When a Mg atom (in HMgO; bonded to O, and to 3 O of the surface) of the adsorbed product of the step O-Mg(C5H5)* + H2O → O-Mg(OH)* + CpH (earlier: MgCp2 binds at O-H and loses Cp as CpH) on hydroxylated MgO(111) (13.1 bridging OH/nm²) (surface coverage 1.09 nm⁻²) is calculated with r²SCAN ΔSCF on r²SCAN+rVV10 geometries (remark: its lab check passed, but had no case like this; the product may have lower forms), the Mg 2p3/2 core-level shift with respect to the substrate line is 0.86 eV, the Mg 2p3/2 CLS in the initial-state approximation, relative to the substrate peak is 0.39 eV and the final-state term of ΔEB(Mg 2p3/2) relative to the substrate peak is 0.47 eV.